{"compound": "FeVReO7", "space_group": "R3", "method": "r²SCAN+U", "cell volume per atom [Å^3/atom]": 18.5}
{"compound": "orthorhombic K3Na2Th2F13", "space_group": "Amm2, orthorhombic", "method": "r2SCAN", "density [g cm⁻³]": 4.73, "signed distance to the hull of all other phases (positive above) [meV atom⁻¹]": 60, "energy of cohesion [eV per atom]": 5.13}
{"compound": "orthorhombic Cs2TlF5", "space_group": "Cmcm, orthorhombic", "method": "r2SCAN", "net spin moment [μ_B/atom]": 0.00}
{"compound": "Y2FeCo3", "space_group": "R-3m", "method": "r2SCAN", "cell volume per atom [Å^3/atom]": 15.7}
{"compound": "orthorhombic Rb3CrS4", "space_group": "Fmm2, orthorhombic", "method": "r2SCAN", "net spin moment [μ_B/atom]": 0.12}
{"compound": "monoclinic PtSi2As2", "space_group": "P21, monoclinic", "method": "r²SCAN+rVV10", "density [g cm⁻³]": 7.36, "signed distance to the hull of all other phases (positive above) [meV atom⁻¹]": -24, "energy of cohesion [eV per atom]": 4.78}
{"compound": "orthorhombic MnInBr3", "space_group": "Pnma, orthorhombic", "method": "r²SCAN+U+rVV10", "net spin moment [μ_B/atom]": 0.00}
{"compound": "orthorhombic Lu2HgF8", "space_group": "Cmcm, orthorhombic", "method": "HSE06", "cell volume per atom [Å^3/atom]": 16.7}